Computed values

TASK gives orthorhombic InGa4P5 (space group Imm2) (+4.5% axial strain in the [100] direction) (remark: doubtful) an electron effective mass m* of 0.41 mₑ.
GFN1-xTB (tight binding) gives orthorhombic WMo3S8 (space group Pmm2) (+3% equibiaxial strain in (010), other strain components zero) (remark: doubtful: it relaxed to a cell whose proportions differ from the given one's by over 8%) an electron effective mass m* of 0.78 mₑ.
PBE+D3(BJ) predicts that hexagonal InGaS2 (space group P-6m2) (at the lattice parameters of InGaSe2) has an electron effective mass m* of 0.16 mₑ.
GGA-PBEsol predicts that rhombohedral In6AlP5As2 (space group R3m) (-1.5% equibiaxial strain in (0001)) has an electron effective mass m* of 0.04 mₑ.
WC gives trigonal PbMgSeTe (space group P3m1) (at p = 1.5 GPa) an electron effective mass m* of 0.39 mₑ.
GGA-PBEsol predicts that tetragonal digallium pentatelluride (space group I4/m) has an electron effective mass m* of 0.15 mₑ.
GGA-PBE gives a sheet of Bi2Te2S (+2.4% uniaxial strain along a shortest lattice vector) an electron effective mass m* of 0.10 mₑ.
DFT-LDA gives ZrPtS4 (space group P2/m) an electron effective mass m* of 0.43 mₑ.
r²SCAN gives AlBN2 (space group Amm2) an electron effective mass m* of 0.45 mₑ.
r²SCAN gives anhydrite (CaSO4) (space group Cmcm) (+1.6% uniaxial strain along [100]) an electron effective mass m* of 0.53 mₑ.
GGA-PBEsol gives monoclinic Sc2InGa3N6 (space group Pm) (+1.5% equibiaxial strain in (010)) (remark: doubtful: the gap is so narrow that the bands may be inverted) an electron effective mass m* of 0.22 mₑ.
DFT-LDA gives tetragonal Na4SSe (space group P4/mmm) (-2% equibiaxial strain in (001)) an electron effective mass m* of 0.24 mₑ.
GGA-PBEsol gives monoclinic Cu4In3AlO8 (space group P2/m) (-1% axial strain in the [001] direction) an electron effective mass m* of 0.52 mₑ.
DFT-LDA predicts that rhombohedral Pb2ZrSnO6 (space group R3m) (-0.8% equibiaxial strain in (0001)) has an electron effective mass m* of 0.34 mₑ.
PBE+rVV10L predicts that orthorhombic tantalum(V) oxide (space group Cmmm) (-0.5% equibiaxial strain in (100)) (remark: doubtful) has an electron effective mass m* of 0.40 mₑ.
GGA-PBEsol predicts that trigonal CdZnS2 (space group P3m1) has an electron effective mass m* of 0.14 mₑ.
DFT-LDA gives monoclinic TaNbS5 (space group P2/m) an electron effective mass m* of 0.40 mₑ.
r²SCAN predicts that rhombohedral In5PAs4 (space group R3m) (remark: doubtful: the gap is so narrow that the bands may be inverted) has an electron effective mass m* of 0.02 mₑ.
WC predicts that tetragonal K2HF (space group P4/mmm) (+3% equibiaxial strain in (110)) has an electron effective mass m* of 0.74 mₑ.
rev-vdW-DF2 predicts that trigonal W2Mo2Se3Te5 (space group P3m1) (-1% axial strain in the [0001] direction) has an electron effective mass m* of 0.46 mₑ.
r²SCAN predicts that monoclinic lanthanum scandium oxide (space group C2/m) (-0.5% equibiaxial strain in (100)) has an electron effective mass m* of 1.04 mₑ.
DFT-LDA predicts that orthorhombic Sr2HfZrO6 (space group Amm2) has an electron effective mass m* of 0.65 mₑ.
DFT-LDA predicts that trigonal ScInAl2As4 (space group P3m1) (+1.5% equibiaxial strain in (0001), other strain components zero) has an electron effective mass m* of 0.86 mₑ.
r²SCAN predicts that orthorhombic KBiHf2O6 (space group Amm2) has an electron effective mass m* of 1.12 mₑ.